Compound & Symmetry & Case & Functional & Remark & Result & lab value \\
\hline
VPtTe4 & P2/m & - & rVV10 & - & formation energy -0.25 eV per atom & - \\
Fe2Co7Pt & P3m1, No. 156 & - & PBE & - & density 10.19 g/cm³; mean distance to the nearest neighbour 2.479 Å; lattice constant a 2.563 Å; lattice constant c 20.61 Å; mean distance from the Pt site to its 12 nearest neighbours 2.627 Å & - \\
In3GaSe3S & P3m1 & -1.5% biaxial strain in the (0001) plane & B3LYP & - & computed band gap 1.89 eV & - \\
MnFePtPd & P4mm & - & r²SCAN+rVV10 & not the ground state & density of states within about 0.2 eV of the Fermi level 0.551 states/eV per atom; mean Fermi velocity 5.283 10⁵ m/s; spin polarisation near the Fermi level -48.08 %; largest spin moment on one atom 3.974 μB & - \\
ordered ZnS0.5Se0.5 & I-42m, No. 121 & - & MACE-MPA-0+D3(BJ) (machine-learned potential) & - & energy relative to the P-4m2 order with 33% unlike pairs -1.125 meV/atom & - \\
FeCoPdNi & Pmmm, No. 47 & (100) biaxial strain, ε = +1.5% & CHGNet 0.3.0 (machine-learned potential) & - & volume 12.3 Å³ per atom & - \\
SbBP2 & P3m1, No. 156 & - & vdW-DF-C09 & without LO-TO splitting & highest zone-center phonon 794 cm⁻¹ & - \\
La4MnFe3Si4 & P-4m2, No. 115 & - & PET-OMat-S (machine-learned potential) & - & formation energy -0.56 eV per atom & - \\
Ni2AgSn & Fm-3m, No. 225 & - & LAK & - & formation energy 0.12 eV per atom & - \\
TaReSe3Te & P3m1, No. 156 & 6 GPa & PBE & - & magnetic moment 0.00 μB per atom & - \\
spinel manganese gallate & - & - & PET-OMat-S (machine-learned potential) & without LO-TO splitting & highest zone-center phonon 662 cm⁻¹ & - \\
TiO2 & Fd-3m & -1.2% biaxial strain in the (001) plane & PBEsol & - & lowest optical phonon at the zone centre (negative if imaginary) -47.20 cm⁻¹; mean electronic relative permittivity 3.224; long-wavelength refractive index (mean over directions) 1.796; birefringence (extraordinary less ordinary index) 0.028 & unstrained TiO2 (phase not stated): refractive index = 2.7 (at 632 nm, 298 K); unstrained TiO2 (rutile, P42/mnm): electronic permittivity = 7.37 (weighted mean over directions), size of the birefringence = 0.279 (single crystal, at 650 nm) \\
Ba3SrNb2O9 & P63/mmc, No. 194 & 2 GPa & WC & - & hole mass (harmonic mean over directions) 2.215 m_e & - \\
cubic barium titanate & Pm-3m, No. 221 & +3% strain applied along the [111] axis & PBEsol & - & energy relative to the unstrained cell 10.42 meV/atom; uniaxial stress, positive in tension 8.776 GPa & - \\
Pt4S4Te3Se & - & nanosheet & LDA & doubtful & electron affinity 4.12 eV & - \\
GeSi3 & P-4m2 & +2% biaxial strain in the (100) plane & GFN1-xTB (tight binding) & - & volume 23.2 Å³ per atom & - \\